## Cd2ZnTe3 (P3m1), (11-20) surface, 9.2 Å film
LDA results
calculated VBM–CBM gap: 1.38 eV

## LiBiCl4 (C2/m, monoclinic), free-standing 2D crystal, N = 3 layers
HSE06@PBE results
calculated VBM–CBM gap: 3.77 eV

## (11-20)-oriented ordered Mg0.5Zn0.5Se surface (P3m1, trigonal), 8.2 Å thick layer
HSE06 results
calculated VBM–CBM gap: 3.47 eV

## W3AlMo2N6 (Cm, monoclinic)
r2SCAN+rVV10 results
calculated VBM–CBM gap: 0.00 eV

## InGaSeTe (Cm), sheet, 2 layers
HSE06@PBE results
calculated VBM–CBM gap: 1.45 eV

## ordered In0.75Ga0.25Se0.75S0.25 (Pm, monoclinic)
LDA results
calculated VBM–CBM gap: 0.26 eV

## TiAl4 (C2/m), (100) surface, 10.9 Å film
PBEsol results
calculated VBM–CBM gap: 0.00 eV

## (110)-oriented fluorite-type Al2Cu surface, 10.2 Å thick layer
PBE+D3 results
calculated VBM–CBM gap: 0.00 eV
experiment: bulk Al2Cu (Al2Cu type, I4/mcm): band gap = 0 eV (a metal, no gap)

## (110)-oriented zinc-blende tin monocarbide surface, H-passivated thin film, t = 3.6 Å
PBE+D3 results
calculated VBM–CBM gap: 2.96 eV

## Hf2ZrS4Se2 (C2/m, monoclinic)
HSE06@PBE results
calculated VBM–CBM gap: 1.42 eV

## SnWS4, free-standing 2D crystal
HSE06 results
calculated VBM–CBM gap: 0.00 eV

## HfZrS3Se (Pm)
PBE0@PBE results
calculated VBM–CBM gap: 2.07 eV

## (100)-oriented TaMnSi4 surface (C2/m, monoclinic), 11.7 Å thick layer
PBE results
calculated VBM–CBM gap: 0.00 eV

## SiO2 (silicon(IV) oxide), (0001)-oriented film, around 7 Å in thickness
PBEsol results
calculated VBM–CBM gap: 3.44 eV

## α-mercury diiodide, free-standing 2D crystal, layer number N = 1
r2SCAN+D4 results
calculated VBM–CBM gap: 2.24 eV
experiment: bulk HgI2 (tetragonal, P42/nmc): band gap = 2.13 eV (300 K, direct)

## KCaCO3F (P-6m2), (11-20) surface, 5.2 Å film
HSE06@PBE results
calculated VBM–CBM gap: 5.53 eV